First-principles data

When the (110) surface of NaLiZnSe2 (space group C2/m) (7.6 Å film) is calculated with HSE, the surface energy is 0.49 J/m².